Relaxed structures from a DFT study of Zn substituting for Cu at the Σ5 (310)[001] symmetric tilt grain boundary in fcc Cu; one Zn atom per 0.20 nm² of boundary, pulled along its normal at 0 K with the lateral lattice held, 40-site bicrystal 3.6 Å across at its narrowest with boundaries 12 Å apart

They can include metastable forms, forms that only their symmetry keeps from distorting, and reference structures, such as a clean host or a free molecule. Many lattices were held, and may come from another functional. Learned potentials proposed many of the starting structures, and made any amorphous part.

A periodic cell (38 Cu and 2 Zn atoms), relaxed in r2SCAN with the lattice held, which leaves a tensile stress of 0.2 GPa along z:
40
Lattice="3.5828 0 0 0 5.6649 0 0 0 23.3143" pbc="T T T"
Cu 0.894 0.924 0.007
Zn 2.685 4.722 0.011
Cu 0.892 3.143 1.17
Cu 2.684 1.422 1.589
Cu 0.892 5.385 2.133
Cu 2.683 3.712 2.741
Cu 0.892 1.97 3.316
Cu 2.683 0.29 3.855
Cu 0.892 4.255 4.415
Cu 2.683 2.549 4.996
Cu 0.892 0.845 5.562
Cu 2.683 4.816 6.109
Cu 0.892 3.112 6.675
Cu 2.683 1.405 7.255
Cu 0.892 5.371 7.815
Cu 2.684 3.691 8.355
Cu 0.893 1.949 8.93
Cu 2.684 0.277 9.537
Cu 0.893 4.24 10.082
Cu 2.685 2.519 10.503
Zn 0.895 0.944 11.667
Cu 2.686 4.742 11.664
Cu 2.687 2.523 12.827
Cu 0.895 4.244 13.247
Cu 2.687 0.282 13.791
Cu 0.895 1.955 14.4
Cu 2.687 3.697 14.975
Cu 0.896 5.377 15.513
Cu 2.687 1.411 16.073
Cu 0.896 3.118 16.654
Cu 2.687 4.821 17.22
Cu 0.895 0.851 17.767
Cu 2.687 2.554 18.333
Cu 0.896 4.261 18.913
Cu 2.687 0.295 19.473
Cu 0.895 1.975 20.013
Cu 2.687 3.717 20.587
Cu 0.895 5.389 21.194
Cu 2.686 1.426 21.739
Cu 0.895 3.147 22.16

A periodic cell (38 Cu and 2 Zn atoms), relaxed in r2SCAN with the lattice held, which leaves a tensile stress of 5.5 GPa along z:
40
Lattice="3.5828 0 0 0 5.6649 0 0 0 24.0137" pbc="T T T"
Cu 0.894 0.872 0.007
Zn 2.685 4.674 0.006
Cu 0.889 3.1 1.197
Cu 2.682 1.376 1.655
Cu 0.889 5.35 2.207
Cu 2.68 3.675 2.835
Cu 0.889 1.949 3.415
Cu 2.68 0.268 3.978
Cu 0.888 4.242 4.552
Cu 2.68 2.541 5.149
Cu 0.889 0.844 5.727
Cu 2.68 4.818 6.296
Cu 0.889 3.122 6.874
Cu 2.681 1.42 7.471
Cu 0.889 5.394 8.044
Cu 2.681 3.713 8.608
Cu 0.89 1.987 9.187
Cu 2.681 0.311 9.814
Cu 0.892 4.285 10.367
Cu 2.682 2.561 10.825
Zn 0.895 0.988 12.011
Cu 2.686 4.789 12.015
Cu 2.69 2.56 13.205
Cu 0.897 4.285 13.663
Cu 2.691 0.311 14.215
Cu 0.899 1.987 14.844
Cu 2.69 3.712 15.423
Cu 0.899 5.394 15.986
Cu 2.691 1.42 16.561
Cu 0.9 3.122 17.157
Cu 2.691 4.818 17.734
Cu 0.9 0.844 18.303
Cu 2.691 2.54 18.881
Cu 0.899 4.242 19.477
Cu 2.691 0.268 20.051
Cu 0.899 1.95 20.615
Cu 2.69 3.675 21.194
Cu 0.899 5.351 21.82
Cu 2.688 1.377 22.373
Cu 0.898 3.102 22.832

A periodic cell (38 Cu and 2 Zn atoms), relaxed in r2SCAN with the lattice held, which leaves a tensile stress of 9.6 GPa along z:
40
Lattice="3.5828 0 0 0 5.6649 0 0 0 24.7131" pbc="T T T"
Cu 0.896 0.842 0.006
Zn 2.687 4.642 0.001
Cu 0.893 3.075 1.224
Cu 2.685 1.346 1.72
Cu 0.893 5.329 2.283
Cu 2.684 3.65 2.93
Cu 0.892 1.939 3.51
Cu 2.683 0.257 4.099
Cu 0.892 4.236 4.687
Cu 2.683 2.539 5.3
Cu 0.892 0.85 5.889
Cu 2.683 4.828 6.479
Cu 0.892 3.138 7.068
Cu 2.684 1.442 7.68
Cu 0.892 5.421 8.269
Cu 2.684 3.739 8.857
Cu 0.893 2.027 9.438
Cu 2.685 0.348 10.087
Cu 0.895 4.331 10.647
Cu 2.685 2.602 11.143
Zn 0.897 1.031 12.356
Cu 2.689 4.831 12.364
Cu 2.692 2.596 13.581
Cu 0.9 4.326 14.077
Cu 2.693 0.343 14.641
Cu 0.901 2.023 15.288
Cu 2.693 3.734 15.867
Cu 0.902 5.416 16.457
Cu 2.693 1.437 17.044
Cu 0.902 3.133 17.657
Cu 2.694 4.823 18.245
Cu 0.902 0.846 18.836
Cu 2.693 2.536 19.425
Cu 0.902 4.232 20.037
Cu 2.693 0.252 20.624
Cu 0.901 1.935 21.213
Cu 2.692 3.646 21.794
Cu 0.901 5.326 22.442
Cu 2.691 1.343 23.003
Cu 0.9 3.072 23.498

A periodic cell (38 Cu and 2 Zn atoms), relaxed in r2SCAN with the lattice held, which leaves a tensile stress of 13.2 GPa along z:
40
Lattice="3.5828 0 0 0 5.6649 0 0 0 25.4126" pbc="T T T"
Cu 0.898 0.836 0.004
Zn 2.688 4.631 -0.001
Cu 0.892 3.068 1.255
Cu 2.684 1.333 1.789
Cu 0.891 5.321 2.364
Cu 2.682 3.637 3.027
Cu 0.89 1.933 3.607
Cu 2.681 0.249 4.222
Cu 0.889 4.229 4.824
Cu 2.68 2.536 5.448
Cu 0.888 0.849 6.048
Cu 2.68 4.827 6.661
Cu 0.889 3.139 7.261
Cu 2.681 1.446 7.884
Cu 0.889 5.427 8.487
Cu 2.682 3.742 9.102
Cu 0.891 2.039 9.683
Cu 2.683 0.355 10.346
Cu 0.893 4.343 10.922
Cu 2.684 2.608 11.455
Zn 0.898 1.042 12.706
Cu 2.69 4.838 12.709
Cu 2.696 2.607 13.961
Cu 0.904 4.341 14.496
Cu 2.698 0.354 15.071
Cu 0.907 2.038 15.735
Cu 2.698 3.741 16.315
Cu 0.908 5.425 16.931
Cu 2.699 1.445 17.533
Cu 0.908 3.138 18.157
Cu 2.699 4.825 18.757
Cu 0.908 0.847 19.37
Cu 2.699 2.535 19.97
Cu 0.907 4.227 20.594
Cu 2.698 0.248 21.196
Cu 0.906 1.931 21.811
Cu 2.697 3.635 22.392
Cu 0.905 5.319 23.055
Cu 2.695 1.331 23.63
Cu 0.903 3.065 24.163

A periodic cell (38 Cu and 2 Zn atoms), relaxed in r2SCAN with the lattice held, which leaves a tensile stress of 16.1 GPa along z:
40
Lattice="3.5828 0 0 0 5.6649 0 0 0 26.112" pbc="T T T"
Cu 0.901 0.846 0.006
Cu 0.897 3.079 1.289
Cu 2.689 1.336 1.863
Cu 0.897 5.324 2.463
Cu 2.688 3.633 3.135
Cu 0.896 1.937 3.713
Cu 2.688 0.25 4.352
Cu 0.896 4.227 4.968
Cu 2.687 2.535 5.605
Cu 0.896 0.847 6.214
Cu 2.687 4.825 6.845
Cu 0.896 3.137 7.455
Cu 2.687 1.445 8.092
Cu 0.896 5.421 8.707
Cu 2.688 3.734 9.347
Cu 0.897 2.038 9.924
Cu 2.689 0.346 10.595
Cu 0.898 4.334 11.197
Cu 2.689 2.591 11.771
Zn 0.9 1.038 13.088
Cu 2.693 4.823 13.054
Cu 2.697 2.605 14.352
Cu 0.905 4.343 14.918
Cu 2.698 0.353 15.514
Cu 0.907 2.043 16.191
Cu 2.698 3.74 16.77
Cu 0.908 5.425 17.409
Cu 2.699 1.447 18.025
Cu 0.908 3.138 18.661
Cu 2.699 4.825 19.271
Cu 0.908 0.846 19.901
Cu 2.699 2.533 20.511
Cu 0.907 4.224 21.148
Cu 2.699 0.246 21.764
Cu 0.907 1.931 22.401
Cu 2.698 3.628 22.981
Cu 0.907 5.318 23.658
Cu 2.697 1.328 24.254
Cu 0.905 3.066 24.82
Zn 2.69 4.631 26.085

A periodic cell (38 Cu and 2 Zn atoms), relaxed in r2SCAN with the lattice held, which leaves a tensile stress of 17.4 GPa along z:
40
Lattice="3.5828 0 0 0 5.6649 0 0 0 26.8114" pbc="T T T"
Cu 0.904 0.829 0.065
Cu 0.918 3.129 1.312
Cu 2.708 1.381 1.976
Cu 0.919 5.359 2.636
Cu 2.71 3.665 3.251
Cu 0.919 1.98 3.826
Cu 2.711 0.28 4.494
Cu 0.92 4.245 5.122
Cu 2.712 2.552 5.758
Cu 0.921 0.861 6.378
Cu 2.712 4.835 7.022
Cu 0.92 3.145 7.638
Cu 2.711 1.451 8.276
Cu 0.919 5.416 8.905
Cu 2.71 3.716 9.571
Cu 0.919 2.031 10.147
Cu 2.709 0.333 10.761
Cu 0.916 4.313 11.425
Cu 2.709 2.562 12.081
Cu 2.694 4.834 13.347
Zn 0.893 1 14.004
Cu 2.681 2.688 14.796
Cu 0.888 4.369 15.377
Cu 2.677 0.379 15.988
Cu 0.885 2.07 16.667
Cu 2.675 3.76 17.268
Cu 0.883 5.434 17.909
Cu 2.674 1.45 18.53
Cu 0.882 3.133 19.173
Cu 2.673 4.817 19.79
Cu 0.882 0.832 20.428
Cu 2.673 2.516 21.045
Cu 0.882 4.199 21.688
Cu 2.674 0.215 22.31
Cu 0.884 1.89 22.95
Cu 2.677 3.581 23.551
Cu 0.886 5.272 24.232
Cu 2.679 1.281 24.843
Cu 0.889 2.965 25.419
Zn 2.684 4.651 26.224

A periodic cell (38 Cu and 2 Zn atoms), relaxed in PBEsol with the lattice held, which leaves a tensile stress of 0.2 GPa along z:
40
Lattice="3.5692 0 0 0 5.6434 0 0 0 23.2259" pbc="T T T"
Cu 0.895 0.91 -0.001
Zn 2.679 4.692 0
Cu 0.895 3.127 1.157
Cu 2.68 1.417 1.572
Cu 0.895 5.362 2.119
Cu 2.679 3.696 2.725
Cu 0.895 1.96 3.297
Cu 2.679 0.287 3.831
Cu 0.895 4.238 4.391
Cu 2.679 2.537 4.97
Cu 0.895 0.839 5.533
Cu 2.679 4.795 6.078
Cu 0.895 3.098 6.642
Cu 2.679 1.397 7.219
Cu 0.895 5.347 7.78
Cu 2.679 3.674 8.315
Cu 0.894 1.939 8.887
Cu 2.679 0.272 9.491
Cu 0.894 4.217 10.04
Cu 2.679 2.506 10.454
Zn 0.895 0.945 11.617
Cu 2.679 4.726 11.611
Cu 2.679 2.51 12.771
Cu 0.895 4.22 13.184
Cu 2.679 0.275 13.731
Cu 0.894 1.941 14.338
Cu 2.679 3.677 14.91
Cu 0.895 5.35 15.444
Cu 2.679 1.399 16.004
Cu 0.894 3.1 16.582
Cu 2.679 4.798 17.146
Cu 0.895 0.842 17.691
Cu 2.679 2.539 18.254
Cu 0.895 4.24 18.832
Cu 2.679 0.29 19.393
Cu 0.895 1.963 19.927
Cu 2.679 3.698 20.499
Cu 0.895 5.365 21.104
Cu 2.679 1.42 21.653
Cu 0.895 3.13 22.067

A periodic cell (38 Cu and 2 Zn atoms), relaxed in PBEsol with the lattice held, which leaves a tensile stress of 5.6 GPa along z:
40
Lattice="3.5692 0 0 0 5.6434 0 0 0 23.9227" pbc="T T T"
Cu 0.887 0.86 -0.001
Zn 2.671 4.645 0.006
Cu 0.886 3.083 1.186
Cu 2.671 1.369 1.637
Cu 0.887 5.327 2.193
Cu 2.671 3.657 2.818
Cu 0.887 1.938 3.396
Cu 2.671 0.264 3.954
Cu 0.887 4.223 4.528
Cu 2.671 2.528 5.122
Cu 0.887 0.838 5.697
Cu 2.671 4.798 6.265
Cu 0.887 3.108 6.839
Cu 2.671 1.413 7.433
Cu 0.886 5.371 8.007
Cu 2.671 3.696 8.567
Cu 0.887 1.978 9.144
Cu 2.671 0.309 9.766
Cu 0.886 4.266 10.324
Cu 2.671 2.551 10.776
Zn 0.886 0.996 11.968
Cu 2.671 4.78 11.96
Cu 2.671 2.557 13.148
Cu 0.886 4.271 13.599
Cu 2.671 0.313 14.154
Cu 0.886 1.983 14.779
Cu 2.671 3.702 15.357
Cu 0.886 5.376 15.916
Cu 2.671 1.418 16.489
Cu 0.886 3.113 17.084
Cu 2.671 4.802 17.659
Cu 0.886 0.843 18.226
Cu 2.671 2.532 18.801
Cu 0.886 4.227 19.395
Cu 2.671 0.269 19.969
Cu 0.886 1.944 20.528
Cu 2.671 3.662 21.105
Cu 0.887 5.332 21.727
Cu 2.671 1.373 22.286
Cu 0.886 3.089 22.737

A periodic cell (38 Cu and 2 Zn atoms), relaxed in PBEsol with the lattice held, which leaves a tensile stress of 9.9 GPa along z:
40
Lattice="3.5692 0 0 0 5.6434 0 0 0 24.6194" pbc="T T T"
Cu 0.885 0.83 0.002
Zn 2.67 4.612 0
Cu 0.884 3.057 1.217
Cu 2.669 1.337 1.707
Cu 0.884 5.304 2.272
Cu 2.668 3.63 2.916
Cu 0.884 1.923 3.494
Cu 2.668 0.247 4.08
Cu 0.883 4.21 4.667
Cu 2.668 2.519 5.276
Cu 0.884 0.835 5.862
Cu 2.668 4.796 6.452
Cu 0.883 3.112 7.038
Cu 2.669 1.421 7.647
Cu 0.884 5.384 8.234
Cu 2.668 3.708 8.819
Cu 0.884 2.002 9.398
Cu 2.669 0.327 10.042
Cu 0.884 4.294 10.607
Cu 2.668 2.575 11.096
Zn 0.884 1.022 12.307
Cu 2.669 4.805 12.312
Cu 2.671 2.577 13.527
Cu 0.887 4.296 14.016
Cu 2.672 0.331 14.581
Cu 0.888 2.005 15.226
Cu 2.671 3.71 15.804
Cu 0.887 5.387 16.388
Cu 2.672 1.424 16.976
Cu 0.887 3.114 17.585
Cu 2.672 4.799 18.172
Cu 0.887 0.836 18.76
Cu 2.672 2.521 19.347
Cu 0.888 4.211 19.956
Cu 2.672 0.248 20.544
Cu 0.887 1.924 21.128
Cu 2.672 3.63 21.708
Cu 0.888 5.304 22.352
Cu 2.672 1.337 22.916
Cu 0.887 3.057 23.405

A periodic cell (38 Cu and 2 Zn atoms), relaxed in PBEsol with the lattice held, which leaves a tensile stress of 13.7 GPa along z:
40
Lattice="3.5692 0 0 0 5.6434 0 0 0 25.3162" pbc="T T T"
Cu 0.885 0.819 -0.001
Zn 2.67 4.596 0.002
Cu 0.885 3.046 1.248
Cu 2.669 1.321 1.773
Cu 0.884 5.292 2.352
Cu 2.669 3.614 3.011
Cu 0.885 1.916 3.592
Cu 2.669 0.238 4.201
Cu 0.884 4.202 4.803
Cu 2.669 2.515 5.425
Cu 0.884 0.833 6.022
Cu 2.669 4.796 6.633
Cu 0.885 3.113 7.23
Cu 2.669 1.426 7.853
Cu 0.884 5.39 8.453
Cu 2.669 3.713 9.064
Cu 0.884 2.014 9.645
Cu 2.669 0.336 10.305
Cu 0.885 4.308 10.882
Cu 2.669 2.584 11.407
Zn 0.885 1.032 12.649
Cu 2.669 4.807 12.659
Cu 2.669 2.578 13.905
Cu 0.885 4.303 14.434
Cu 2.669 0.332 15.01
Cu 0.884 2.01 15.67
Cu 2.669 3.708 16.251
Cu 0.884 5.386 16.86
Cu 2.669 1.422 17.462
Cu 0.885 3.109 18.083
Cu 2.669 4.792 18.681
Cu 0.885 0.829 19.292
Cu 2.669 2.512 19.889
Cu 0.884 4.199 20.51
Cu 2.669 0.236 21.112
Cu 0.885 1.914 21.723
Cu 2.669 3.612 22.302
Cu 0.885 5.291 22.961
Cu 2.669 1.319 23.541
Cu 0.885 3.045 24.066

A periodic cell (38 Cu and 2 Zn atoms), relaxed in PBEsol with the lattice held, which leaves a tensile stress of 16.6 GPa along z:
40
Lattice="3.5692 0 0 0 5.6434 0 0 0 26.013" pbc="T T T"
Zn 2.672 4.6 0.006
Cu 0.887 3.051 1.284
Cu 2.672 1.321 1.845
Cu 0.887 5.294 2.44
Cu 2.672 3.609 3.114
Cu 0.887 1.916 3.694
Cu 2.672 0.237 4.327
Cu 0.887 4.198 4.944
Cu 2.672 2.512 5.577
Cu 0.888 0.829 6.185
Cu 2.672 4.793 6.815
Cu 0.887 3.11 7.423
Cu 2.672 1.424 8.057
Cu 0.887 5.385 8.672
Cu 2.672 3.706 9.306
Cu 0.887 2.013 9.886
Cu 2.672 0.329 10.56
Cu 0.887 4.302 11.156
Cu 2.672 2.571 11.717
Zn 0.888 1.026 12.993
Cu 2.672 4.791 13.003
Cu 2.672 2.571 14.288
Cu 0.887 4.305 14.849
Cu 2.672 0.332 15.449
Cu 0.887 2.017 16.12
Cu 2.671 3.71 16.699
Cu 0.887 5.39 17.333
Cu 2.672 1.429 17.95
Cu 0.888 3.115 18.583
Cu 2.672 4.798 19.192
Cu 0.887 0.836 19.821
Cu 2.672 2.519 20.429
Cu 0.887 4.205 21.063
Cu 2.671 0.244 21.678
Cu 0.888 1.924 22.313
Cu 2.672 3.617 22.892
Cu 0.888 5.301 23.565
Cu 2.672 1.328 24.161
Cu 0.887 3.059 24.725
Cu 0.888 0.836 26.007

A periodic cell (38 Cu and 2 Zn atoms), relaxed in PBEsol with the lattice held, which leaves a tensile stress of 18.3 GPa along z:
40
Lattice="3.5692 0 0 0 5.6434 0 0 0 26.7098" pbc="T T T"
Zn 2.672 4.562 0.477
Cu 0.888 2.884 1.355
Cu 2.673 1.186 1.914
Cu 0.888 5.159 2.532
Cu 2.673 3.471 3.211
Cu 0.888 1.782 3.803
Cu 2.672 0.108 4.446
Cu 0.888 4.067 5.068
Cu 2.673 2.385 5.715
Cu 0.888 0.699 6.328
Cu 2.673 4.662 6.97
Cu 0.888 2.981 7.589
Cu 2.672 1.299 8.222
Cu 0.888 5.255 8.846
Cu 2.673 3.566 9.511
Cu 0.888 1.888 10.095
Cu 2.673 0.202 10.71
Cu 0.888 4.162 11.364
Cu 2.672 2.422 12.055
Cu 2.673 4.822 13.227
Zn 0.888 1.063 13.822
Cu 2.673 2.738 14.707
Cu 0.888 4.437 15.266
Cu 2.673 0.463 15.881
Cu 0.888 2.151 16.562
Cu 2.672 3.84 17.154
Cu 0.888 5.515 17.796
Cu 2.672 1.555 18.419
Cu 0.887 3.237 19.065
Cu 2.672 4.922 19.679
Cu 0.888 0.96 20.32
Cu 2.672 2.64 20.94
Cu 0.887 4.322 21.574
Cu 2.672 0.366 22.197
Cu 0.887 2.054 22.862
Cu 2.672 3.733 23.447
Cu 0.887 5.419 24.061
Cu 2.672 1.46 24.716
Cu 0.887 3.199 25.408
Cu 0.888 0.803 26.577

A periodic cell (38 Cu and 2 Zn atoms), relaxed in PBEsol with the lattice held, which leaves a tensile stress of 19.0 GPa along z:
40
Lattice="3.5692 0 0 0 5.6434 0 0 0 27.0581" pbc="T T T"
Zn 2.672 4.571 0.528
Cu 0.888 2.876 1.385
Cu 2.673 1.178 1.963
Cu 0.888 5.147 2.595
Cu 2.673 3.459 3.268
Cu 0.887 1.773 3.863
Cu 2.672 0.098 4.514
Cu 0.888 4.056 5.14
Cu 2.672 2.376 5.793
Cu 0.888 0.689 6.409
Cu 2.673 4.653 7.058
Cu 0.888 2.973 7.682
Cu 2.672 1.29 8.318
Cu 0.887 5.247 8.946
Cu 2.672 3.558 9.616
Cu 0.887 1.88 10.204
Cu 2.672 0.192 10.821
Cu 0.888 4.148 11.481
Cu 2.672 2.413 12.202
Cu 2.672 4.807 13.38
Zn 0.888 1.052 14.058
Cu 2.673 2.747 14.916
Cu 0.889 4.445 15.492
Cu 2.674 0.475 16.125
Cu 0.889 2.164 16.797
Cu 2.674 3.85 17.392
Cu 0.889 5.525 18.043
Cu 2.674 1.566 18.671
Cu 0.889 3.247 19.321
Cu 2.674 4.933 19.938
Cu 0.89 0.97 20.586
Cu 2.674 2.651 21.211
Cu 0.889 4.333 21.848
Cu 2.674 0.378 22.476
Cu 0.889 2.066 23.147
Cu 2.674 3.744 23.734
Cu 0.889 5.431 24.349
Cu 2.674 1.476 25.011
Cu 0.889 3.211 25.733
Cu 0.888 0.816 26.908

A periodic cell (38 Cu and 2 Zn atoms), relaxed in PBEsol with the lattice held, which leaves a tensile stress of 19.3 GPa along z:
40
Lattice="3.5692 0 0 0 5.6434 0 0 0 27.2323" pbc="T T T"
Zn 2.674 4.576 0.566
Cu 0.889 2.871 1.407
Cu 2.674 1.173 1.994
Cu 0.889 5.14 2.634
Cu 2.673 3.452 3.3
Cu 0.889 1.767 3.899
Cu 2.674 0.091 4.553
Cu 0.889 4.049 5.181
Cu 2.673 2.369 5.834
Cu 0.888 0.682 6.454
Cu 2.674 4.644 7.103
Cu 0.888 2.964 7.731
Cu 2.673 1.282 8.369
Cu 0.888 5.238 8.998
Cu 2.673 3.549 9.671
Cu 0.888 1.871 10.261
Cu 2.673 0.183 10.877
Cu 0.888 4.138 11.541
Cu 2.673 2.406 12.272
Cu 2.673 4.795 13.452
Zn 0.889 1.041 14.186
Cu 2.674 2.748 15.023
Cu 0.889 4.446 15.614
Cu 2.673 0.478 16.254
Cu 0.889 2.168 16.918
Cu 2.673 3.853 17.517
Cu 0.889 5.528 18.173
Cu 2.673 1.57 18.799
Cu 0.889 3.25 19.453
Cu 2.673 4.937 20.073
Cu 0.889 0.974 20.721
Cu 2.673 2.655 21.349
Cu 0.889 4.337 21.988
Cu 2.673 0.382 22.618
Cu 0.889 2.07 23.29
Cu 2.673 3.748 23.879
Cu 0.888 5.436 24.495
Cu 2.673 1.48 25.159
Cu 0.889 3.212 25.889
Cu 0.889 0.824 27.07

A periodic cell (38 Cu and 2 Zn atoms), relaxed in RPBE with the lattice held, which leaves a tensile stress of 0.2 GPa along z:
40
Lattice="3.6801 0 0 0 5.8187 0 0 0 23.9472" pbc="T T T"
Cu 0.918 0.942 0.002
Zn 2.758 4.839 0.004
Cu 0.919 3.224 1.199
Cu 2.759 1.46 1.629
Cu 0.919 5.53 2.19
Cu 2.759 3.81 2.816
Cu 0.919 2.022 3.402
Cu 2.759 0.296 3.957
Cu 0.919 4.369 4.531
Cu 2.759 2.616 5.129
Cu 0.919 0.867 5.708
Cu 2.759 4.944 6.27
Cu 0.919 3.195 6.85
Cu 2.759 1.442 7.448
Cu 0.919 5.515 8.021
Cu 2.759 3.79 8.575
Cu 0.919 2.001 9.162
Cu 2.759 0.281 9.788
Cu 0.919 4.351 10.349
Cu 2.759 2.587 10.779
Zn 0.919 0.969 11.973
Cu 2.758 4.866 11.976
Cu 2.758 2.583 13.172
Cu 0.918 4.348 13.603
Cu 2.758 0.278 14.165
Cu 0.918 1.998 14.79
Cu 2.758 3.786 15.376
Cu 0.918 5.512 15.931
Cu 2.758 1.439 16.504
Cu 0.918 3.192 17.102
Cu 2.758 4.941 17.682
Cu 0.918 0.864 18.244
Cu 2.758 2.613 18.823
Cu 0.918 4.367 19.421
Cu 2.758 0.294 19.995
Cu 0.918 2.019 20.549
Cu 2.758 3.808 21.136
Cu 0.918 5.528 21.761
Cu 2.758 1.458 22.322
Cu 0.918 3.223 22.753

A periodic cell (38 Cu and 2 Zn atoms), relaxed in RPBE with the lattice held, which leaves a tensile stress of 4.2 GPa along z:
40
Lattice="3.6801 0 0 0 5.8187 0 0 0 24.6656" pbc="T T T"
Cu 0.916 0.897 0.002
Zn 2.756 4.797 0.004
Cu 0.915 3.181 1.229
Cu 2.755 1.412 1.697
Cu 0.915 5.494 2.267
Cu 2.755 3.77 2.913
Cu 0.915 1.999 3.503
Cu 2.755 0.273 4.083
Cu 0.915 4.353 4.672
Cu 2.755 2.605 5.285
Cu 0.915 0.864 5.876
Cu 2.755 4.944 6.461
Cu 0.915 3.203 7.053
Cu 2.755 1.455 7.666
Cu 0.915 5.536 8.253
Cu 2.755 3.808 8.835
Cu 0.915 2.037 9.426
Cu 2.755 0.313 10.068
Cu 0.915 4.396 10.64
Cu 2.754 2.627 11.11
Zn 0.916 1.019 12.34
Cu 2.756 4.918 12.334
Cu 2.758 2.632 13.562
Cu 0.917 4.4 14.03
Cu 2.758 0.317 14.6
Cu 0.918 2.041 15.245
Cu 2.758 3.813 15.837
Cu 0.917 5.54 16.417
Cu 2.758 1.459 17.004
Cu 0.917 3.207 17.617
Cu 2.757 4.949 18.209
Cu 0.917 0.868 18.794
Cu 2.757 2.609 19.385
Cu 0.917 4.357 19.998
Cu 2.757 0.276 20.587
Cu 0.917 2.004 21.168
Cu 2.757 3.774 21.757
Cu 0.917 5.499 22.402
Cu 2.756 1.416 22.974
Cu 0.917 3.185 23.443

A periodic cell (38 Cu and 2 Zn atoms), relaxed in RPBE with the lattice held, which leaves a tensile stress of 7.3 GPa along z:
40
Lattice="3.6801 0 0 0 5.8187 0 0 0 25.384" pbc="T T T"
Cu 0.92 0.867 0.002
Cu 0.92 3.162 1.255
Cu 2.761 1.386 1.767
Cu 0.921 5.477 2.347
Cu 2.761 3.75 3.01
Cu 0.92 1.991 3.602
Cu 2.76 0.262 4.209
Cu 0.92 4.347 4.812
Cu 2.76 2.604 5.44
Cu 0.92 0.867 6.041
Cu 2.76 4.951 6.649
Cu 0.92 3.214 7.252
Cu 2.76 1.471 7.882
Cu 0.921 5.557 8.483
Cu 2.76 3.828 9.09
Cu 0.92 2.069 9.681
Cu 2.76 0.341 10.347
Cu 0.92 4.431 10.923
Cu 2.761 2.656 11.435
Zn 0.92 1.045 12.684
Cu 2.76 4.942 12.692
Cu 2.761 2.65 13.947
Cu 0.92 4.424 14.458
Cu 2.759 0.334 15.038
Cu 0.92 2.061 15.701
Cu 2.76 3.82 16.292
Cu 0.919 5.548 16.901
Cu 2.76 1.463 17.503
Cu 0.92 3.205 18.131
Cu 2.761 4.941 18.733
Cu 0.921 0.857 19.34
Cu 2.76 2.594 19.943
Cu 0.92 4.336 20.574
Cu 2.76 0.251 21.174
Cu 0.921 1.98 21.781
Cu 2.761 3.739 22.373
Cu 0.92 5.467 23.039
Cu 2.761 1.376 23.616
Cu 0.921 3.15 24.125
Zn 2.76 4.764 25.367

A periodic cell (38 Cu and 2 Zn atoms), relaxed in RPBE with the lattice held, which leaves a tensile stress of 10.1 GPa along z:
40
Lattice="3.6801 0 0 0 5.8187 0 0 0 26.1024" pbc="T T T"
Cu 0.919 0.865 0
Zn 2.759 4.753 -0.001
Cu 0.919 3.151 1.291
Cu 2.759 1.372 1.841
Cu 0.919 5.468 2.433
Cu 2.759 3.736 3.114
Cu 0.919 1.985 3.706
Cu 2.758 0.254 4.34
Cu 0.918 4.339 4.956
Cu 2.758 2.6 5.597
Cu 0.918 0.865 6.211
Cu 2.758 4.95 6.84
Cu 0.917 3.215 7.454
Cu 2.757 1.476 8.095
Cu 0.917 5.561 8.712
Cu 2.757 3.831 9.345
Cu 0.917 2.08 9.938
Cu 2.757 0.347 10.617
Cu 0.917 4.443 11.211
Cu 2.757 2.663 11.759
Zn 0.916 1.059 13.048
Cu 2.756 4.948 13.052
Cu 2.756 2.662 14.343
Cu 0.916 4.441 14.891
Cu 2.756 0.346 15.484
Cu 0.916 2.079 16.165
Cu 2.756 3.83 16.757
Cu 0.917 5.56 17.39
Cu 2.757 1.475 18.007
Cu 0.917 3.214 18.647
Cu 2.757 4.949 19.262
Cu 0.917 0.865 19.891
Cu 2.757 2.6 20.505
Cu 0.918 4.339 21.146
Cu 2.758 0.253 21.763
Cu 0.918 1.984 22.395
Cu 2.758 3.734 22.988
Cu 0.919 5.467 23.669
Cu 2.759 1.371 24.262
Cu 0.919 3.15 24.81

A periodic cell (38 Cu and 2 Zn atoms), relaxed in RPBE with the lattice held, which leaves a tensile stress of 12.3 GPa along z:
40
Lattice="3.6801 0 0 0 5.8187 0 0 0 26.8208" pbc="T T T"
Zn 2.755 4.758 0
Cu 0.915 3.161 1.329
Cu 2.756 1.376 1.914
Cu 0.916 5.474 2.531
Cu 2.755 3.735 3.22
Cu 0.915 1.991 3.812
Cu 2.755 0.259 4.469
Cu 0.915 4.342 5.101
Cu 2.755 2.603 5.754
Cu 0.915 0.868 6.379
Cu 2.756 4.952 7.027
Cu 0.916 3.217 7.651
Cu 2.755 1.478 8.306
Cu 0.915 5.561 8.938
Cu 2.754 3.827 9.594
Cu 0.915 2.083 10.186
Cu 2.755 0.346 10.876
Cu 0.915 4.444 11.491
Cu 2.755 2.659 12.076
Zn 0.915 1.062 13.404
Cu 2.754 4.937 13.409
Cu 2.755 2.656 14.739
Cu 0.915 4.44 15.325
Cu 2.755 0.343 15.94
Cu 0.915 2.08 16.63
Cu 2.754 3.826 17.221
Cu 0.915 5.559 17.879
Cu 2.755 1.477 18.511
Cu 0.915 3.216 19.164
Cu 2.755 4.952 19.789
Cu 0.916 0.868 20.437
Cu 2.754 2.604 21.062
Cu 0.915 4.342 21.714
Cu 2.755 0.26 22.347
Cu 0.914 1.993 23.005
Cu 2.755 3.738 23.596
Cu 0.915 5.476 24.285
Cu 2.755 1.379 24.901
Cu 0.914 3.163 25.487
Cu 0.914 0.883 26.818
